According to r2SCAN+rVV10, the reaction O(surface) + 2 HF(g) → 2 F(surface) + H2O(g) on rearranged form of fluorinated α-Al2O3(1-102), with terminal F and bridging F, after replacing 3.3 O per nm² by 2 F each (1.22 nm² cell) (remark: not checked against measurements; a rebuilt layer, which a real surface needn't reach) has a mean reaction energy (from zero up to this coverage) of -1.79 eV and a mean reaction energy (from 2.5 per nm² up to this coverage) of -1.50 eV.

At the PBEsol ΔSCF on r2SCAN geometries level, a defect pair of a substitutional scandium impurity at the hafnium site and the hydrogen interstitial in HfZrO$_4$ (HZO) (Pc, #7) (polar orthorhombic phase, Hf and Zr in alternate (001) planes, charge 0, atom: O with 2 Zr at 2.11 to 2.25 Å, 1 Sc at 2.12 Å and 1 Hf at 2.18 Å, 2.1 Å from the defect) (remark: such values missed their lab check) shows a core-level O 1s binding-energy shift (relative to the same site in the perfect crystal) of -0.20 eV and a core-level O 1s binding-energy shift (relative to the mean over O's sites in the perfect crystal) of 0.03 eV.

At the HSE06 on r2SCAN geometries level, In-doped Zn$_2$SnO$_4$ (P$_{4122}$), 6.25% In_Zn, 1.5×10²¹ cm⁻³ (periodic array of neutral dopants, site beside 6 O, at the undoped r2SCAN lattice, site symmetry 2, no spin-orbit coupling) (remark: not checked against measurements; another form is close in energy, and other methods may prefer it) shows a Fermi level above the conduction band edge (undoped host with as many electrons in rigid bands) of 1.385 eV and a density of states at the Fermi level (undoped host with as many electrons in rigid bands) of 2.2e+21 per eV per cm³.

At the r2SCAN+rVV10//rev-vdW-DF2 level, the reaction HfCpCl3(g) + SiH3CH3(g) → HfSi(s) + 8/7 CpH(g) + 2/7 CH4(g) + 3 HCl(g) (remark: this method missed its lab check, putting depositions too far uphill) shows an electronic reaction energy of 4.72 eV, a reaction free energy with each gas at 1 bar (200 °C) of 3.24 eV, a reaction free energy with each gas at 1 bar (300 °C) of 2.95 eV and a reaction free energy with each gas at 1 bar (400 °C) of 2.67 eV.

At the DFT (r2SCAN) level, one impact of a neutral 25 eV Kr atom on bare Si(100), with buckled dimers (p(2×2)) (incident along the normal, on a line that passes 1.79 Å from Si at the top and 0.84 Å from Si 1.4 Å below the top, slab at 0 K, at the moment of the greatest force on the projectile) (remark: not checked against measurements; one trajectory, not a mean) shows a potential energy (relative to the slab at rest and the projectile far away) of 7.63 eV.

According to LAK ΔSCF on r2SCAN geometries, a Zn atom (neighbours O at 2.00, 2.02, 2.04 and 2.17 Å; H at 1.67 Å; nearest metal Ga at 2.89 Å; 1.67 Å from the defect) at interstitial H (charge -1; as H on metal; nearest metals Zn at 1.7 Å, In at 1.8 Å, Ga at 2.8 Å, Ga at 2.9 Å and Ga at 3.4 Å) in a-InGaZnO (In:Ga:Zn = 1:4:1) (remark: not checked against measurements; a learned potential made the glass; usually not the lowest form at this charge; without the cell's charged background, about 0.2 eV higher per unit of positive charge) has a core-level Zn 2p binding-energy shift (relative to its element's mean in the defect-free film) of -0.33 eV.

At the DFT (r2SCAN) level, a substitutional mercury impurity at the indium site in bixbyite indium oxide (on the In site with 6 O neighbours at a mean 2.19 Å, net spin 0 μB at charge +1 and 1 μB at charge 0) shows a mass-weighted displacement ΔQ between the charge states (+1/0) of 1.86 amu^½ Å and a largest displacement of an atom between the charge states (+1/0) of 0.16 Å.

According to r2SCAN+rVV10, fluorinated rutile GeO$_2$(110) (5.6 terminal F/nm², 5.6 bridging F/nm²) after replacement of 5.6 O/nm² with 2 F each (1.07 nm² cell) (remark: a rebuilt layer, which a real surface needn't reach; sensitive to the slab's thickness) has a mean length of the intact back bonds to O before the modification (lifted surface Ge bonded to 3 F of the added atoms) of 1.837 Å and a mean length of the intact back bonds to O after the modification (lifted surface Ge bonded to 3 F of the added atoms) of 1.773 Å.

At the rev-vdW-DF2 level, adsorbed RhCl on RhAl(110) (mixed Al/Rh termination, Al(CH$_3$) precoverage 5.9 nm⁻²) (1.01 nm² cell) (remark: this method missed its lab check on clean surfaces) shows a formation energy (against Rh(s), HCl(g) and H2(g)) of -1.39 eV and a change in adsorption energy from the clean surface (positive if weaker) of -1.24 eV.

According to LAK on r2SCAN geometries, an In atom (bonded to 5 O; 3.97 Å from the defect) at an O vacancy (charge 0; the missing O was bonded to 3 In and 2 Zn; nearest metals In at 1.5 Å, In at 2.3 Å, In at 2.4 Å, Zn at 2.4 Å and Zn at 2.5 Å) in a-InGaZnO (In:Ga:Zn = 4:1:1) (remark: such values missed their lab check, which had only other elements; a learned potential made the glass) has a quadrupole coupling C_Q of ¹¹⁵In of -157 MHz.

At the r2SCAN ΔSCF on r2SCAN+rVV10 geometries level, a B atom (bonded to 4 H, and to Si of the surface) of intact adsorbed BH3 on Si0.5Ge0.5(100)-(2×1), with one H on each dimer atom (coverage 0.82 per nm²) (remark: its lab check passed, but had no case like this; one random arrangement of the alloy) shows a core-level B 1s binding energy (from the vacuum level of the adsorbate-free surface, calibrated to one measured line) of 192.98 eV.

According to RPBE//r2SCAN+rVV10, the reaction Cr* + 3 F* + CH4(g) → Cr vacancy + CrF2(CH3)(g) + HF(g) at a top Cr atom (originally bonded to 5 F) on fivefold-coordinated site on CrF$_3$(01-12) (1.27 nm² cell) (remark: r2SCAN+rVV10 missed its lab check on which materials etch; includes a rearrangement of the surface; its electronic state is in doubt) has an overall reaction energy per atom removed of 4.61 eV.

At the PBEsol on r2SCAN geometries level, Mg on Ir's site in IrAl (Pm-3m) (remark: not checked against measurements) shows a solution energy (against bulk Mg and bulk Ir) of 1.85 eV.

At the DD-PBE0 on r2SCAN+rVV10 geometries level, Mg/Sb co-substituted anatase TiO$_2$ with 1 Mg and 2 Sb on the Ti sublattice per 16 f.u. (lowest arrangement found, stress-free, space group C2) (remark: not checked against measurements) shows a calculated band gap of 3.91 eV.

According to r2SCAN+rVV10, a C atom (bonded to 2 H, C and Ga; one of 2 alike) of intact adsorbed GaEt3 on TaN(100) (cubic, clean, distorted) (coverage 0.65 per nm²) (remark: the thin slab distorts; the surface is metastable, as it has a lower form) has a bond length C-H of 1.09 Å, a bond length C-C of 1.53 Å, a bond length C-Ga of 1.98 Å and a height above the adsorbate-free surface's top heavy atom of 3.2 Å.

At the r2SCAN+rVV10 level, EtSH adsorbed on AlN(10-10), with one NH2 on each top Al and one H on each top N (coverage 1.08 per nm², intact) (remark: not checked against measurements) shows an adsorption energy (negative if bound) of -0.47 eV.